DFT-HSE06 run on m-zirconium dioxide, Nb_{Zr}–C_{O} complex, charge -2, spin 1/2, on the O site with 4 Zr at a mean 2.21 Å, about C1 symmetry, nucleus: Zr with 6 O at 2.08 to 2.30 Å and 1 C at 2.15 Å, 3.3 Å from the atom with the most spin (remark: hardly checked against measurements for such a metal; the isotropic part is numerically unsure by about 3 MHz; the isotropic part lacks core polarization) finished: zirconium-91 principal hyperfine coupling (smallest in magnitude) = 5.11 MHz, intermediate-magnitude principal value of the ⁹¹Zr hyperfine tensor = 5.53 MHz, ⁹¹Zr hyperfine interaction tensor eigenvalue of greatest magnitude = 6.59 MHz